Co2BeSi (Fm-3m, cubic) | PBEsol | density ρ 6.89 g/cc | DOS at the Fermi level 0.34 per eV per atom
ZnS2 (P-421m) | r2SCAN | density ρ 3.35 g/cc | energy above the lowest-energy combination of other phases 150 meV atom⁻¹ | cohesive energy per atom 2.96 eV atom⁻¹
ZrNiSi (F-43m, cubic) | r2SCAN | density ρ 6.08 g/cc | energy above the lowest-energy combination of other phases 60 meV atom⁻¹ | cohesive energy per atom 5.88 eV atom⁻¹
NbTeSe (P3m1, trigonal) | optB86b-vdW | density ρ 6.92 g/cc | energy above the lowest-energy combination of other phases 49 meV atom⁻¹ | DOS at the Fermi level 0.74 per eV per atom